First-principles data

Calculations on B on Si's site next to a vacancy of Si in zinc-blende SiGe (space group F-43m) (an ordered alloy, in its lowest form at each charge) with DFT-HSE06 (remark: the spin is unsure; the pair may not be bound; not checked against measurements) yield an ε(−2/−1) − E_v of 0.85 eV, a pressure derivative of the (-1/-2) level position above the valence-band maximum of -13 meV/GPa and a linear pressure coefficient of E_CBM − ε(-1/-2) of -5 meV/GPa. Calculations on the gas-phase dissociation GeCl3(OiPr) → GeCl3 + OiPr with ωB97M-V//ωB97X-D3(BJ) (remark: not checked against measurements) yield a D_0 of 3.68 eV.